Computed values

Calculations on P42/nmc tetragonal ZrO2, Ga on 6.25% of cation sites, compensating O vacancies on 1.56% of O sites (film constrained in plane to the (111) net of the polar phase, biaxially strained by -2%, own lowest-energy orientation, alloy modeled by one Zr30Ga2O63 SQS) with r2SCAN+rVV10 (remark: this method missed its lab check) yield an energy relative to the antipolar Pbca film of -31.4 meV per formula unit.
Calculations on P42/nmc tetragonal ZrO2, Al on 12.5% of cation sites, compensating O vacancies on 3.12% of O sites (film constrained in plane to the (111) net of the polar phase, biaxially strained by -2%, own lowest-energy orientation, alloy modeled by one Zr28Al4O62 SQS) with DFT-LDA (remark: the same calculation in r2SCAN+rVV10 missed its lab check; the tetragonal cell is distorted, and is tetragonal only on average) yield an energy relative to the antipolar Pbca film of -79.6 meV per formula unit.